Calculated properties

amorphous In-Ga-Zn oxide (In:Ga:Zn = 1:4:1), O atom (neighbours Ga at 1.83 Å (which has 4 O), Ga at 1.96 Å (4 O), Zn at 1.98 Å (4 O); 2.56 Å from the defect) at an O vacancy holding one H (charge +1; as H on metal; the missing O was bonded to 2 Ga and 1 Zn; nearest metals Zn at 1.6 Å, Ga at 1.7 Å, Ga at 3.1 Å, Ga at 3.1 Å and Ga at 3.3 Å) / r2SCAN ΔSCF (remark: not checked against measurements; a learned potential made the glass; without the cell's charged background, about 0.2 eV higher per unit of positive charge) / core-level O 1s binding-energy shift (relative to its element's mean in the defect-free film): -0.44 eV
clean Pd(111), O atom (bonded to Ru, and to Pd of the surface; one of 3 alike) of intact adsorbed RuO4, coverage 0.95 per nm² / r2SCAN ΔSCF on r2SCAN+rVV10 geometries (remark: not checked against measurements) / core-level O 1s binding-energy shift (relative to O bonded to Ru in gaseous RuO4, after adding the adsorbate-free surface's work function): -4.49 eV / initial-state part of the O 1s shift (relative to O bonded to Ru in gaseous RuO4, after adding the adsorbate-free surface's work function): -1.01 eV / final-state (screening) part of the O 1s shift (relative to O bonded to Ru in gaseous RuO4, after adding the adsorbate-free surface's work function): -3.48 eV
HfO<sub>2</sub>/Si(001), O atom (bonded to 1 Si at 1.64 Å and 1 Hf at 2.02 Å with an angle of 140°; 4.0 Å from the defect's centre; 0.8 Å into the amorphous HfO2 from the interface) at a Si dangling bond (backed by three Si) with N in place of the Si (charge 0; 1.2 Å into the Si from the interface) in a stack / PBEsol ΔSCF on HSE06 geometries (remark: atoms' shifts narrowly missed their lab check; one small model of the interface) / core-level O 1s binding-energy shift (relative to the mean line inside the amorphous HfO2 without the defect): 0.25 eV / initial-state part of the O 1s shift (relative to the mean line inside the amorphous HfO2 without the defect): 0.31 eV / final-state (screening) part of the O 1s shift (relative to the mean line inside the amorphous HfO2 without the defect): -0.06 eV
orthorhombic Hf<sub>0.5</sub>Zr<sub>0.5</sub>O<sub>2</sub>(100)/amorphous SiO<sub>2</sub> stack, O atom (bonded to 2 Hf at 2.12 to 2.20 Å and 2 Zr at 2.15 to 2.21 Å; 2.4 Å from the defect's centre; 5.2 Å into the orthorhombic Hf0.5Zr0.5O2 from the interface) at an O vacancy (charge -2; 5.9 Å into the orthorhombic Hf0.5Zr0.5O2 from the interface) in a stack / r2SCAN ΔSCF on HSE06 geometries (remark: atoms' shifts narrowly missed their lab check; one small model of the interface; the alloy is an ordered stand-in) / core-level O 1s binding-energy shift (relative to the same atom without the defect): -0.24 eV
amorphous indium gallium oxide with an atomic In:Ga ratio of 1:5, O atom (neighbours Ga at 1.78 Å (which has 4 O), Ga at 1.79 Å (4 O); 3.26 Å from the defect) at an O vacancy (charge 0; the missing O was bonded to 1 In and 2 Ga; nearest metals Ga at 1.4 Å, In at 2.0 Å, Ga at 2.7 Å, Ga at 2.9 Å and Ga at 3.3 Å) / LAK ΔSCF on r2SCAN geometries (remark: not checked against measurements; a learned potential made the glass) / core-level O 1s binding-energy shift (relative to its element's mean in the defect-free film): -0.99 eV
amorphous indium gallium oxide with an atomic In:Ga ratio of 1:1, O atom (of a hydroxyl; neighbours In at 2.12 Å (which has 6 O), In at 2.12 Å (5 O), In at 2.64 Å (6 O); H at 0.972 Å; 0.97 Å from the defect) at two interstitial H from a split H2 (charge 0; as one H on metal and a hydroxyl; the metals nearest to either H are In at 1.8 Å, Ga at 2.3 Å, In at 2.7 Å, In at 2.7 Å and In at 2.8 Å) / r2SCAN ΔSCF (remark: a learned potential made the glass) / core-level O 1s binding-energy shift (relative to its element's mean in the defect-free film): 1.27 eV
m-HfO<sub>2</sub>(001)/a-SiO<sub>2</sub> heterostructure, O atom (bonded to 2 Si at 1.60 to 1.64 Å with an angle of 133°; 5.9 Å from the defect's centre; 2.5 Å into the amorphous SiO2 from the interface) at an O vacancy (charge 0; 3.4 Å into the amorphous SiO2 from the interface) in a stack / PBEsol ΔSCF on HSE06 geometries (remark: atoms' shifts narrowly missed their lab check; one small model of the interface; includes this model's interface dipole) / core-level O 1s binding-energy shift (relative to the mean line inside the monoclinic HfO2 without the defect): 1.40 eV / initial-state part of the O 1s shift (relative to the mean line inside the monoclinic HfO2 without the defect): -0.13 eV / final-state (screening) part of the O 1s shift (relative to the mean line inside the monoclinic HfO2 without the defect): 1.53 eV
amorphous Al<sub>2</sub>O<sub>3</sub>/amorphous In<sub>3</sub>GaZn<sub>2</sub>O<sub>8</sub> heterostructure, O atom (bonded to 3 Al at 1.79 to 1.94 Å; 4.3 Å from the defect's centre; 4.4 Å into the amorphous Al2O3 from the other interface) at an O vacancy (charge +2; 3.3 Å into the amorphous Al2O3 from the interface) in a stack / PBEsol ΔSCF on HSE06 geometries (remark: atoms' shifts narrowly missed their lab check; one small model of the interface; includes a wider rearrangement of the stack) / core-level O 1s binding-energy shift (relative to the same atom without the defect): 1.42 eV / initial-state part of the O 1s shift (relative to the same atom without the defect): 1.47 eV / final-state (screening) part of the O 1s shift (relative to the same atom without the defect): -0.05 eV
HfZrO4 (Pc), La on Zr's site next to a vacancy of O, polar orthorhombic phase, Hf and Zr in alternate (001) planes, charge +1, on the O site with 2 Zr at 2.04 to 2.16 Å and 1 Hf at 2.13 Å, atom: O with 2 Hf at 2.10 to 2.22 Å, 1 Zr at 2.17 Å and 1 La at 2.45 Å, 2.4 Å from the defect / PBEsol ΔSCF on r2SCAN geometries (remark: such values missed their lab check) / core-level O 1s binding-energy shift (relative to the same site in the perfect crystal): -0.25 eV / core-level O 1s binding-energy shift (relative to the mean over O's sites in the perfect crystal): -0.02 eV
amorphous gallium zinc oxide with an atomic Ga:Zn ratio of 1:1, O atom (neighbours Ga at 1.87 Å (which has 4 O), Ga at 1.93 Å (4 O), Zn at 1.97 Å (3 O), Ga at 2.19 Å (5 O); 3.08 Å from the defect) at interstitial H (charge -1; as H on metal; nearest metals Zn at 1.6 Å, Zn at 2.2 Å, Zn at 2.4 Å, Zn at 2.8 Å and Ga at 2.8 Å) / LAK ΔSCF on r2SCAN geometries (remark: not checked against measurements; a learned potential made the glass; usually not the lowest form at this charge; includes a lasting rearrangement of the glass; without the cell's charged background, about 0.2 eV higher per unit of positive charge) / core-level O 1s binding-energy shift (relative to its element's mean in the defect-free film): 0.62 eV
amorphous In-Ga-Zn oxide (In:Ga:Zn = 2:1:2), O atom (of a hydroxyl; neighbours Zn at 1.97 Å (which has 4 O), In at 2.10 Å (5 O); H at 0.974 Å; 0.97 Å from the defect) at an O vacancy holding two H (charge +2; as one H on metal and a hydroxyl; the missing O was bonded to 3 In and 1 Zn; nearest metals Zn at 1.9 Å, In at 2.1 Å, In at 2.2 Å, Ga at 3.7 Å and In at 3.8 Å) / r2SCAN ΔSCF (remark: a learned potential made the glass; without the cell's charged background, about 0.2 eV higher per unit of positive charge) / core-level O 1s binding-energy shift (relative to its element's mean in the defect-free film): 1.86 eV
clean Co(0001), O atom (bonded to 3 Co of the surface; one of 2 alike) of the adsorbed product of the step O2 → O* + O* (O2 dissociates at its O-O bond), coverage 1.19 per nm² / RPBE ΔSCF on r2SCAN+rVV10 geometries (remark: not checked against measurements; the product may have lower forms) / core-level O 1s binding-energy shift (relative to O bonded to 2 H in gaseous H2O, after adding the adsorbate-free surface's work function): -5.74 eV
amorphous Ga-Zn oxide (Ga:Zn = 1:2), O atom (neighbours Ga at 1.80 Å (which has 4 O), Ga at 1.84 Å (5 O), Zn at 2.01 Å (4 O)), defect-free, quenched sample 4 / r2SCAN ΔSCF (remark: not checked against measurements; a learned potential made the glass) / core-level O 1s binding-energy shift (relative to its element's mean in the defect-free film): -0.49 eV
α-cristobalite SiO<sub>2</sub>(101) slab with single (Q3) silanols at a coverage of 4.9 nm⁻², O atom (in C4H10O2Sb; bonded to C and Sb; accepting an H bond from O) of the adsorbed product of the step O-H* + Sb(OEt)3 → O-Sb(OEt)2* + EtOH, coverage 0.61 per nm² / HSE06 ΔSCF on r2SCAN+rVV10 geometries (remark: not checked against measurements; the product may have lower forms; less sure, as electrons probably drifted into a level that the hole pulls down) / core-level O 1s binding-energy shift (relative to O bonded to C and Sb in gaseous Sb(OEt)3): 0.22 eV
amorphous ZrO2 on amorphous Al2O3, O atom (bonded to 3 Al at 1.76 to 1.90 Å; 2.8 Å from the defect's centre; 2.7 Å into the amorphous Al2O3 from the interface) at an O vacancy (charge +2; 4.2 Å into the amorphous Al2O3 from the interface) in a stack / HSE06 ΔSCF (remark: atoms' shifts narrowly missed their lab check; one small model of the interface; includes a wider rearrangement of the stack) / core-level O 1s binding-energy shift (relative to the same atom without the defect): 0.95 eV
amorphous InGaZnO_x (In/Ga/Zn molar ratio 4/2/3), O atom (neighbours In at 2.00 Å (which has 5 O), In at 2.04 Å (5 O), In at 2.10 Å (5 O); 2.44 Å from the defect) at an O vacancy holding two H (charge 0; as two H on metals; the missing O was bonded to 1 In, 1 Ga and 2 Zn; nearest metals Ga at 1.6 Å, Zn at 1.9 Å, In at 2.5 Å, Zn at 2.7 Å and Zn at 3.4 Å) / HSE06 ΔSCF on r2SCAN geometries (remark: not checked against measurements; a learned potential made the glass) / core-level O 1s binding-energy shift (relative to its element's mean in the defect-free film): -0.51 eV
m-ZrO<sub>2</sub>, Sr-Ga pair (SrZr–GaZr), charge -3, atom: O with 1 Ga at 1.87 Å, 1 Zr at 2.02 Å and 1 Sr at 2.36 Å, 1.9 Å from the defect / r2SCAN ΔSCF (remark: such values missed their lab check) / core-level O 1s binding-energy shift (relative to the same site in the perfect crystal): -1.15 eV / core-level O 1s binding-energy shift (relative to the mean over O's sites in the perfect crystal): -1.37 eV / initial-state part of the O 1s shift (relative to the same site in the perfect crystal): -1.22 eV / final-state (screening) part of the O 1s shift (relative to the same site in the perfect crystal): 0.07 eV
HfO<sub>2</sub>/SiO<sub>2</sub>/Si<sub>0.5</sub>Ge<sub>0.5</sub>(001) (channel strained to Si), O atom (bonded to 1 Si at 1.66 Å and 1 P at 1.66 Å with an angle of 151°; bonded to the added P; 0.1 Å into the Si0.5Ge0.5 from the Si0.5Ge0.5/SiO2 interface at the channel's upper face) at a Si dangling bond (backed by one Ge, one O and one Si) with P in place of the Si (charge 0; 0.5 Å into the Si0.5Ge0.5 from the Si0.5Ge0.5/SiO2 interface at the channel's upper face) in a stack / r2SCAN ΔSCF on HSE06 geometries (remark: atoms' shifts narrowly missed their lab check; one small model of the interface; the alloy is an ordered stand-in) / core-level O 1s binding-energy shift (relative to the same atom without the defect): 0.10 eV
F-terminated amorphous Al<sub>2</sub>O<sub>3</sub> (7.2 F nm⁻²), O atom (bonded to C, and to Al of the surface) of intact adsorbed CO2, coverage 0.90 per nm² / r2SCAN ΔSCF on r2SCAN+rVV10 geometries (remark: not checked against measurements; one small patch, and a learned potential made the glass; the surface is metastable, as it has a lower form) / core-level O 1s binding-energy shift (relative to O bonded to C in gaseous CO2): 1.09 eV / initial-state part of the O 1s shift (relative to O bonded to C in gaseous CO2): 2.25 eV / final-state (screening) part of the O 1s shift (relative to O bonded to C in gaseous CO2): -1.16 eV
Si4O5N2 on Si(001), O atom (bonded to 2 Si at 1.65 to 1.67 Å with an angle of 170°; 1.4 Å from the defect's centre; 2.5 Å into the amorphous Si4O5N2 from the interface) at an O vacancy with added F (charge 0; spin moment 1 μB; 2.1 Å into the amorphous Si4O5N2 from the interface) in a stack / PBEsol ΔSCF on HSE06 geometries (remark: atoms' shifts narrowly missed their lab check; one small model of the interface; the mean of any spin-split line) / core-level O 1s binding-energy shift (relative to the same atom without the defect): 0.11 eV
amorphous InGaZnO_x (In/Ga/Zn molar ratio 3/1/2), O atom (neighbours Zn at 1.94 Å (which has 4 O), In at 2.08 Å (6 O), In at 2.21 Å (6 O), In at 2.28 Å (6 O); 2.69 Å from the defect) at interstitial H (charge -1; as H on metal; nearest metals In at 1.8 Å, Zn at 2.0 Å, Ga at 2.7 Å, In at 2.8 Å and Zn at 2.9 Å) / HSE06 ΔSCF on r2SCAN geometries (remark: not checked against measurements; a learned potential made the glass; usually not the lowest form at this charge; includes a lasting rearrangement of the glass; without the cell's charged background, about 0.2 eV higher per unit of positive charge) / core-level O 1s binding-energy shift (relative to its element's mean in the defect-free film): -0.50 eV
amorphous indium gallium oxide with an atomic In:Ga ratio of 3:1, O atom (neighbours Ga at 1.98 Å (which has 4 O), In at 2.15 Å (5 O), In at 2.22 Å (5 O), In at 2.27 Å (5 O); 2.7 Å from the defect) at an O vacancy (charge 0; the missing O was bonded to 4 In; nearest metals In at 1.5 Å, In at 2.2 Å, In at 2.2 Å, In at 2.5 Å and In at 3.7 Å) / LAK ΔSCF on r2SCAN geometries (remark: not checked against measurements; a learned potential made the glass) / core-level O 1s binding-energy shift (relative to its element's mean in the defect-free film): 0.47 eV
amorphous In-Ga-Zn oxide (In:Ga:Zn = 5:1:6), O atom (of a hydroxyl; neighbours Ga at 1.96 Å (which has 5 O), In at 2.18 Å (6 O), Zn at 2.33 Å (5 O); H at 0.974 Å; 0.97 Å from the defect) at interstitial H (charge -1; as a hydroxyl; nearest metals Zn at 2.4 Å, Zn at 2.4 Å, Zn at 2.4 Å, Ga at 2.6 Å and In at 2.7 Å) / LAK ΔSCF on r2SCAN geometries (remark: a learned potential made the glass; it may ionize in a larger cell; metals trap two of the electrons, and in HSE06 such forms are almost never as stable as charge +1; includes a lasting rearrangement of the glass; without the cell's charged background, about 0.2 eV higher per unit of positive charge) / core-level O 1s binding-energy shift (relative to its element's mean in the defect-free film): 1.93 eV
amorphous indium zinc oxide with an atomic In:Zn ratio of 1:1, O atom (of a hydroxyl; neighbours Zn at 2.05 Å (which has 5 O), Zn at 2.05 Å (4 O); H at 0.974 Å; 0.97 Å from the defect) at interstitial H (charge -1; as a hydroxyl; nearest metals Zn at 2.5 Å, Zn at 2.7 Å, In at 2.8 Å, In at 2.8 Å and In at 3.0 Å) / r2SCAN ΔSCF (remark: a learned potential made the glass; it may ionize in a larger cell; metals trap two of the electrons, and in HSE06 such forms are almost never as stable as charge +1; without the cell's charged background, about 0.2 eV higher per unit of positive charge) / core-level O 1s binding-energy shift (relative to its element's mean in the defect-free film): 0.15 eV